Calculated properties

[PBEsol ΔSCF on r2SCAN+rVV10 geometries] bare Ag(111), surface Ag atom (bonded to 9 Ag, and to C of the adsorbate; 0.2 Å above the adsorbate-free surface's top heavy atom) beside the adsorbed product of the step AlMe3 → AlMe2* + Me*, coverage 0.87 per nm² (remark: its lab check passed, but had no case like this; the product may have lower forms): core-level Ag 3d5/2 binding energy (from the Fermi level, calibrated to one measured line) = 368.18 eV, core-level Ag 3d5/2 binding-energy shift (relative to the substrate's own line) = -0.14 eV